Computed values

- Hf2Ta2C3 (space group #2): DFT (PBEsol) (remark: doubtful: it relaxed to a cell whose proportions differ from the given one's by over 8%) density of states within about 0.4 eV of the Fermi level 0.282 states/eV per atom
- Au4Al (space group I4/m), neutral H interstitial, 25-atom cell: r2SCAN meta-GGA density of states within about 0.4 eV of the Fermi level 0.251 states/eV per atom
- TiMo2TaS8 (space group #187), V_Mo^{×} defect, simulation box of 36 atoms: rVV10 density of states within about 0.4 eV of the Fermi level 0.386 states/eV per atom
- Hf2ZrSn2Se10 (space group #2), Sb_Se defect (next to 1 Hf and 2 Sn), substitution level 1/20: rVV10 density of states within about 0.4 eV of the Fermi level 0.195 states/eV per atom
- ordered Hf0.5Ti1.5CN (space group #166), Hf_Ti^{×} defect (next to 3 C and 3 N), simulation box of 32 atoms: r2SCAN meta-GGA density of states within about 0.4 eV of the Fermi level 0.309 states/eV per atom
- BaIrO3 (space group #15): r2SCAN meta-GGA density of states within about 0.4 eV of the Fermi level 0.587 states/eV per atom
- Sc10Ga3Sb3 (space group #189): rMS-RPBEl density of states within about 0.4 eV of the Fermi level 0.719 states/eV per atom
- La7Pt2Te2 (space group #44), Sr_La defect (3-fold site), substitution level 1/21: vdW-DF density of states within about 0.4 eV of the Fermi level 1.097 states/eV per atom
- TiV2Ir (space group #216): HISS density of states within about 0.4 eV of the Fermi level 0.687 states/eV per atom
- Ni2AlO4 (space group I41/amd), neutral Ni vacancy, 28-atom cell: HSE06 hybrid DFT density of states within about 0.4 eV of the Fermi level 0.034 states/eV per atom, spin polarisation near the Fermi level 97.64 %, net spin moment of the cell 8 μB, largest spin moment on one atom 1.723 μB
- TaTi3C4 (space group #221), B_C defect (next to 2 Ta and 4 Ti), substitution level 1/16: DFT-LDA density of states within about 0.4 eV of the Fermi level 0.252 states/eV per atom
- La3YSb4 (space group #65), V_La^{×} defect (site 1 of 2), simulation box of 32 atoms: N12 density of states within about 0.4 eV of the Fermi level 0.512 states/eV per atom